Computed values

With r2SCAN meta-GGA, we obtain for an Ag₂Cu₃Pt(112̄0) slab (space group No. 160) (thickness t = 4.1 Å) a surface energy of 1.50 J/m2.

With r2SCAN meta-GGA, we obtain for a Ge₂NbSc₂Ta(001) slab (space group No. 115) (thickness t = 22.1 Å) a surface energy of 1.09 J/m2.

Calculations on a Ge₄S₃SnTe₂(112̄0) slab (space group No. 160) (thickness t = 4.0 Å) with PET-OMAD-S (machine-learned potential) yield a surface energy of 0.22 J/m2.

Calculations on an AgS₂Y(100) slab (space group No. 5) (thickness t = 16.6 Å) with PET-OMAD-S+D3(BJ) (machine-learned potential) yield a surface energy of 0.96 J/m2.

Calculations on a Cd₂MgSTe₂(112̄0) slab (space group No. 156) (thickness t = 8.8 Å) with DFT (PBEsol) yield a surface energy of 0.27 J/m2.

Calculations on a LaP₂Ru₂(101) slab (space group No. 139) (thickness t = 7.5 Å) with r2SCAN meta-GGA (remark: doubtful: it includes the strain energy of another functional's geometry) yield a surface energy of 1.56 J/m2.

When TeZn (F-43m) is measured, the surface energy is 0.56 J/m² ((110) face, fracture energy, fracture experiments). Calculations on a TeZn(112̄0) slab (space group No. 181) (thickness t = 11.4 Å) with mBEEF (remark: doubtful: it includes the strain energy of another functional's geometry) yield a surface energy of 0.31 J/m2.

Calculations on a HfO₈Ti₂V(010) slab (space group No. 71) (thickness t = 9.8 Å) with r2SCAN meta-GGA yield a surface energy of 0.65 J/m2.

Calculations on a GeTa₂(100) slab (space group No. 62) (thickness t = 6.8 Å) with PET-OMAD-S (machine-learned potential) yield a surface energy of 2.94 J/m2.

Calculations on the (010) surface of OsBiSe (space group P21/c) (12.8 Å film) with rev-vdW-DF2 (remark: doubtful: it includes the strain energy of another functional's geometry) yield a surface energy of 1.10 J/m2.

With HSE06 hybrid DFT, we obtain for the (001) surface of AmI2 (space group P21/c) (7.6 Å film) (remark: doubtful: it includes the strain energy of another functional's geometry) a surface energy of 0.27 J/m2.

Calculations on an AgCu₂In₂Ni(112̄0) slab (space group No. 156) (thickness t = 4.4 Å) with HISS (remark: doubtful: it includes the strain energy of another functional's geometry) yield a surface energy of 0.99 J/m2.

Calculations on a MgNi₂Sc₃(101) slab (space group No. 123) (thickness t = 9.1 Å) with r2SCAN+rVV10 yield a surface energy of 1.81 J/m2.

With MACE-MPA-0 (machine-learned potential), we obtain for a CHf₂N₂Nb(110) slab (space group No. 107) (thickness t = 11.2 Å) a surface energy of 1.54 J/m2.

Calculations on a Ni₂Pd₂Zn₃(110) slab (space group No. 166) (thickness t = 10.5 Å) with HSE06 hybrid DFT (remark: doubtful: it includes the strain energy of another functional's geometry) yield a surface energy of 1.36 J/m2.

Calculations on an Au₃Ga₆Sr₂(101̄0) slab (space group No. 189) (thickness t = 6.8 Å) with DFT (PBEsol) yield a surface energy of 0.93 J/m2.

Calculations on the (010) surface of AgGeSiP3 (space group Cm) (3.8 Å film) with r2SCAN meta-GGA yield a surface energy of 0.60 J/m2.

Calculations on a Ca₂Cu₂Ga(010) slab (space group No. 15) (thickness t = 11.1 Å) with HSEsol (remark: doubtful: it includes the strain energy of another functional's geometry) yield a surface energy of 0.92 J/m2.

Calculations on an Al₃Pd₄Ti(112̄0) slab (space group No. 166) (thickness t = 4.3 Å) with EAM (force field) yield a surface energy of 1.25 J/m2.

With HSE06 hybrid DFT, we obtain for a CdCu₂GeS₃Te(010) slab (space group No. 8) (thickness t = 4.0 Å) a surface energy of 0.38 J/m2.

With PET-MAD-S 1.6 (machine-learned potential), we obtain for an In₂Se(112̄0) slab (space group No. 164) (thickness t = 8.1 Å) a surface energy of 0.31 J/m2.

With r2SCAN+D3(BJ)-ATM, we obtain for a ScSnZn(001) slab (space group No. 62) (thickness t = 12.3 Å) a surface energy of 1.20 J/m2.

With PET-OMAD-S (machine-learned potential), we obtain for the (110) surface of Hf2Se3 (space group P21/m) (12.7 Å film) (remark: doubtful: the cell's symmetry or starting geometry may have kept it from a lower structure) a surface energy of 1.31 J/m2.

With r2SCAN meta-GGA, we obtain for the (110) surface of MgHf3N (space group Cmcm) (9.4 Å film) a surface energy of 2.21 J/m2.

Calculations on a ThSi2-type Si₂U(100) slab (thickness t = 7.7 Å) with MACE-MPA-0 (machine-learned potential) yield a surface energy of 1.56 J/m2.

Calculations on an Al₃As₂InP₂(112̄0) slab (space group No. 160) (thickness t = 6.0 Å) with HSE12+SOC (remark: doubtful: it includes the strain energy of another functional's geometry) yield a surface energy of 0.87 J/m2.

With r2SCAN meta-GGA, we obtain for an Ag₂Mg₄Sr(001) slab (space group No. 136) (thickness t = 11.4 Å) a surface energy of 0.83 J/m2.

With r2SCAN meta-GGA, we obtain for a Ba₂N₃Nb(001) slab (space group No. 15) (thickness t = 13.1 Å) a surface energy of 0.73 J/m2.

With DFT-LDA, we obtain for the (110) surface of CuIn3 (space group P21/m) (10.6 Å film) (remark: doubtful: it includes the strain energy of another functional's geometry) a surface energy of 0.69 J/m2.

Calculations on a Hf₂Ni₂Sn(100) slab (space group No. 136) (thickness t = 3.5 Å) with r2SCAN meta-GGA yield a surface energy of 2.06 J/m2.

Calculations on a BiSe₅Y₆(010) slab (space group No. 12) (thickness t = 18.4 Å) with HSE06 hybrid DFT (remark: doubtful: it includes the strain energy of another functional's geometry) yield a surface energy of 0.86 J/m2.

With r2SCAN meta-GGA, we obtain for a HfMgO₆Y₂(010) slab (space group No. 14) (thickness t = 11.3 Å) a surface energy of 1.51 J/m2.